Simulation summary

MoRhPt (space group I4mm) / MACE-MPA-0 (machine-learned potential) / V/N: 15 Å3/atom
NaLiTe(100) (space group P4/nmm), 11.2 Å slab / r2SCAN meta-GGA / surface energy γ: 0.4 J m-2
Nb$_{3}$Co (space group Pm$\bar{3}$n), neutral Co$_{\mathrm{Nb}}$, Nb-rich limit, 32-atom supercell / PET-MAD-S 1.6 (machine-learned potential) / defect formation enthalpy ΔH$_{f}$: 0.6 eV
Cs2SnBr2Cl4 (space group I4/mmm), Te substituting for Br, 1 in 8 / DD-r²SCANH (remark: doubtful) / calculated largest spacing between adjacent energy levels near the Fermi level: 3.027 eV
hexagonal cesium vanadium trichloride(11$\bar{2}$0), 10.8 Å slab / r2SCAN meta-GGA (remark: not the ground state) / ionization potential (IP): 3.5 eV
MgZnSiO$_{4}$ (space group P2/m) / DFT (PBEsol) / average ε$_{∞}$: 3.678 / orientationally averaged refractive index in the long-wavelength limit: 1.918
Cs$_{2}$K$_{2}$CdP$_{2}$(11$\bar{2}$0) (space group R$\bar{3}$m), 14.4 Å slab / DFT-LDA / calculated band-gap energy: 0.3 eV
Yb3PbO (space group Pm-3m), Sc substituting for Yb, 4.17% Sc / optB86b-vdW (remark: doubtful) / average DOS within approximately ±0.4 eV of the Fermi level: 0.139 states/eV per atom